Formula, System, Functional, Remark, Quadrupole coupling C_Q of ¹⁷O [MHz], Field-gradient asymmetry η
amorphous InGaZnO4 cooled from the melt at 270 K/ps, "O atom (bonded to 2 In and 1 Ga; 3.96 Å from the defect) at interstitial H (charge -1; as H on metal; nearest metals Ga at 1.6 Å, Ga at 2.2 Å, In at 2.2 Å, Ga at 2.8 Å and Zn at 3.0 Å)", DFT (r2SCAN), such values missed their lab check; a learned potential made the glass; usually not the lowest form at this charge, 4.82, 0.10